hexagonal Al3AuLa3Sn2 in P-62m by r2SCAN -> real part ε1 of the complex permittivity for 633 nm light -0.53, imaginary part of the relative permittivity at 633 nm 27
rhombohedral Ba3InLaS6 in R-3c by r2SCAN+rVV10 shifted to the HSE06 gap -> refractive index perpendicular to the c axis at 589 nm 2.43, refractive index nc at 589 nm 2.51
rhombohedral P3Sc8SeTe3 in R-3m by r2SCAN -> bare Drude plasma energy 2.29 eV, lowest of the three principal unscreened plasma energies 1.36 eV, energy of the lowest-lying plasmon 16.98 eV, solar absorptance αs (opaque) 59 %, visible light transmittance of a 10 nm film 47 %, hyperbolic spectral bandwidth Δ(ħω) 0.00 eV
LaSbS3 in Pnma by r2SCAN -> mean Bader effective charge QB of La 1.95 e, mean Bader effective charge QB of Sb 1.25 e, mean Bader effective charge QB of S -1.07 e
NiSbSe4 in P2/m, 121Sb Mössbauer spectrum by r2SCAN+rVV10 -> isomer shift at Sb nuclei (InSb standard) -0.94 mm/s, antimony nuclear quadrupole coupling e²Qq 1.56 mm/s, Sb-site Vzz -3.57 ×10²¹ V/m², EFG asymmetry parameter η at the Sb site 0.84
C10H10Cl6OZr in P-1 by r2SCAN+rVV10 -> O 2p electron count per atom (filled states) 4.6, occupied O 2p band centre relative to the VBM -4.32 eV, Cl 3p electron count per atom (filled states) 5.3, occupied Cl 3p band centre relative to the VBM -1.75 eV
Rb2ThSi3O9 in P63/m by HSE06 -> calculated lowest direct bandgap 6.34 eV, calculated band gap in the presence of spin-orbit coupling 6.20 eV, calculated lowest direct bandgap including spin-orbit interaction 6.23 eV
TiCoCuGa in F-43m by r2SCAN -> mean Bader effective charge QB of Ti 1.34 e, mean Bader effective charge QB of Co -0.67 e, mean Bader effective charge QB of Cu -0.57 e, mean Bader effective charge QB of Ga -0.10 e
Ti3PO in Cmcm by r2SCAN -> enthalpy of formation -1.83 eV/atom
rhombohedral NP3Sr6 in R-3 by r2SCAN+rVV10 shifted to the HSE06 gap -> calculated absorption onset relative to the band gap 0.39 eV, direct absorption onset at α = 10 μm⁻¹ 2.50 eV, absorption coefficient at 589 nm from direct transitions 1.3 per μm, ideal PCE at 0.5 μm absorber thickness (direct transitions only) 18.5 %
trigonal GdO6Rb3Sb2 in P-3m1 by r2SCAN -> mean Bader effective charge QB of Rb 0.83 e, mean Bader effective charge QB of Gd 2.21 e, mean Bader effective charge QB of Sb 1.71 e, mean Bader effective charge QB of O -1.35 e
monoclinic Br3Ca6NP2 in C2/m by r2SCAN+rVV10 -> electron DOS effective mass 1.3 mₑ, 300 K effective density of conduction-band states NC 3.8e+19 per cm³, energy difference between the first and second conduction bands 0.40 eV, effective mass (holes) 3.8 mₑ, m*_DOS,h 7.8 mₑ, NV (300 K) 5.4e+20 per cm³
orthorhombic BaPtSr2 in Cmcm by r2SCAN+rVV10 -> intraband plasma frequency 1.93 eV, RMS Fermi velocity 3.25 ×10⁵ m/s, figure of merit ρ0λ 46.4 ×10⁻¹⁶ Ω m², lowest plasma frequency ωp 1.83 eV, largest principal value of ωp 2.03 eV, ρ × λ (best axis) 41.9 ×10⁻¹⁶ Ω m²
tetragonal Al2Pd9V in P4/mmm by r2SCAN -> calculated density 10.2 g/cm^3
monoclinic CeK3Te6U2 in C2/m by r2SCAN+rVV10 -> U 5f electron count per atom (filled states) 3.2, occupied U 5f band centre relative to the VBM -0.27 eV, Te 5s electron count per atom (filled states) 1.7, occupied Te 5s band centre relative to the VBM -11.05 eV, Te 5p electron count per atom (filled states) 4.7, occupied Te 5p band centre relative to the VBM -2.66 eV
YPd4Al3 in R-3m by r2SCAN -> reflectance at a wavelength of 450 nm 45 %, reflectance at a wavelength of 550 nm 63 %, reflectance at a wavelength of 633 nm 77 %, reflectance at a wavelength of 650 nm 77 %